Calculated properties

We ran LDA on the point defect Hᵢ⁰ in hcp yttrium (P6₃/mmc) (36-atom cell) and found that its density of states within about 0.4 eV of the Fermi energy is 1.634 states/eV per atom.